DFT results

r²SCAN+rVV10 gives orthorhombic PdGeS3 [Cmc21] a unit-cell edge length a of 3.450 Å, a unit-cell parameter b of 20.68 Å, a cell parameter along the c axis of 6.003 Å, a mass density of 4.270 g/cm3, an average nearest-neighbor distance of 2.257 Å and an average spacing between adjacent layers of 10.34 Å. In the lab, PdGeS3 (monoclinic) shows a density of 4.298 g/cm³ (X-ray density).
HISS gives tetragonal SrIrNiSb2(100) [P4/nmm] (t_film = 11.4 Å) (remark: doubtful: it includes the strain energy of another functional's geometry) a surface energy of 0.90 J m⁻².
HSE06 gives a Bi substitutional on As (6-fold site) in orthorhombic Zn4As2Se [Cmcm] (1 out of 8) (remark: doubtful: it includes the strain energy of another functional's geometry) a substitution energy of 1.07 eV.
LDA predicts that tetragonal MoGeSi [P4/mmm] (remark: doubtful: it includes the strain energy of another functional's geometry) has a formation energy of -0.36 eV per atom.